Computed values

We ran PBEsol on tellurium-I ((0001) in-plane biaxial strain of +1%) and found that its lowest optical phonon at the zone centre (negative if imaginary) is 81.71 cm⁻¹.
We ran MACE-MPA-0 (machine-learned potential) on GeSc2Se4 (I-4m2) and found that its lowest optical phonon at the zone centre (negative if imaginary) is -30.56 cm⁻¹.
When CuZnPb2O6 (R3) is calculated with MACE-MPA-0 (machine-learned potential), the lowest optical phonon at the zone centre (negative if imaginary) is 93.88 cm⁻¹.
When arsenic(III) sulfide (As2S3) (C2/m) is calculated with PET-MAD-S 1.6+D3(BJ) (machine-learned potential) (remark: doubtful: it relaxed to a cell whose proportions differ from the given one's by over 8%), the lowest optical phonon at the zone centre (negative if imaginary) is 52.99 cm⁻¹.
When InBi (Pmmn) (-3% biaxial strain in the (001) plane) is calculated with PBEsol, the lowest optical phonon at the zone centre (negative if imaginary) is 11.26 cm⁻¹.
We ran PBEsol on CuGaOS (P3m1) and found that its lowest optical phonon at the zone centre (negative if imaginary) is 36.78 cm⁻¹.
We ran r2SCAN on a 2D sheet of carbon (C) and found that its lowest optical phonon at the zone centre (negative if imaginary) is 887.5 cm⁻¹.
When HgZnS2 (R3m) is calculated with PET-MAD-S 1.6+D3(BJ) (machine-learned potential), the lowest optical phonon at the zone centre (negative if imaginary) is 31.83 cm⁻¹.
When WC-type niobium mononitride ((0001) in-plane biaxial strain of +2.25%) is calculated with SevenNet-0 (machine-learned potential), the lowest optical phonon at the zone centre (negative if imaginary) is 474.8 cm⁻¹.
We ran MACE-MPA-0 (machine-learned potential) on LiPb (Fd-3m) and found that its lowest optical phonon at the zone centre (negative if imaginary) is 74.51 cm⁻¹.
When YLuO3 (R-3c) is calculated with SevenNet-0+D3(BJ) (machine-learned potential), the lowest optical phonon at the zone centre (negative if imaginary) is -202.1 cm⁻¹.
When TiSi2C3 (P63mc) is calculated with PBEsol, the lowest optical phonon at the zone centre (negative if imaginary) is 53.19 cm⁻¹.